Simulation summary

compound; space group; case; functional; remark; result
monoclinic La4Y2O9; Cm; Va_O[0] (site 9 of 9), 30-atom cell; DFT-HSE06; -; "mean outward shift of the defect site's first shell of neighbours 0.016 Å; largest shift of a host atom 0.085 Å"
triclinic BaCuO4; P-1; -; DFT-PBEsol; -; elastic Debye temperature 265.5 K
tetragonal NiAu4Cu5(110) surface; P4/mmm; 4.1 Å film; optPBE-vdW; -; work function 5.27 eV
tetragonal Ni10Ag2ZnSb3; P4mm; middle pair; BEEF-vdW; -; density of states within about 0.4 eV of the Fermi level 0.643 states/eV per atom
VMo8; I4/mmm; -; DFT-r2SCAN; -; calculated band gap 0.00 eV
Ba2ZnGa4Ge3; P-4m2; neutral Zn-on-Ga antisite (site 3 of 3), 30-atom cell; r2SCAN+SOC; -; density of states within about 0.4 eV of the Fermi level 0.283 states/eV per atom
half-Heusler HoPdBi; -; -; WC; doubtful: the run may have ended in a false, metastable or unconverged electronic or spin state; magnetic moment 1.33 μB per atom
cubic YIrZn4; F-43m; Zn_Ir[0], 24-atom cell, from the pure elements; DFT-r2SCAN; -; formation energy 2.88 eV
tetragonal Mg2TiRh4In; P4/mmm; Va_Rh[0], 32-atom cell, from the pure elements; PET-MAD-S 1.6 (machine-learned potential); -; formation energy 1.79 eV
tetragonal MgBeSn2As4(100) surface; I-4; 8.7 Å film; r2SCAN+D3(BJ); -; ionization energy 4.70 eV
tetragonal NbSiSe; P4/nmm; sheet, 1 layer; DFT (LDA); -; calculated band gap 0.00 eV
orthorhombic YB2C(010) surface; Pbam; 13.6 Å film; DFT-PBEsol; -; work function 3.35 eV
orthorhombic Al2VO5(001) surface; Cmcm; 14.3 Å film; DFT-r2SCAN; -; work function 5.70 eV
hexagonal ScGaO3; P63/mmc; O_i[0], 30-atom cell; DFT-HSE06; -; "calculated widest gap near the Fermi level 4.089 eV; calculated gap between filled and empty levels 4.089 eV"
rhombohedral Be3ZnTeS3; R3m; -; DFT (LDA); doubtful: it includes the strain energy of another functional's geometry; energy of mixing from Be3ZnTe4 and Be3ZnS4 in the P-43m structure 73.90 meV/atom
Sc6InAl5; Immm; neutral Sc vacancy (next to 6 Al, 2 In and 6 Sc), 24-atom cell, from the pure elements; mBEEF; doubtful: it includes the strain energy of another functional's geometry; formation energy 0.89 eV